First-principles data

amorphous SiO2 containing one OH for every six silicon atoms (simulated as Si36O75H6), reaction Si-O + H2S → Si-SH + H-O of one molecule with one Si-O bond, a single typical 1.61 Å bond between the attacked Si (bound to 4 O) and the leaving O (bound to 2 Si, bond angle 150°) / r²SCAN on r²SCAN+rVV10 geometries (remark: barely checked against measurements; the glass is a bond-switching model; probably about 0.2 eV too low, to judge by coupled cluster on molecules) / ΔE‡ (relative to the separated gas molecule and glass) 2.51 eV / activation energy relative to the molecule's lowest-energy state next to the bond 2.68 eV
O-site vacancy in 5:1 In:Nb amorphous oxide (cation atomic ratio), 12 electron-trapping sites sampled, Fermi level at the CBM / HISS (remark: a learned potential made the glass; not checked against measurements; single trapped electrons weren't searched, and may be lower in hybrids) / fraction of sites with stable charge state +2 50 % / fraction of sites with stable charge state 0 50 %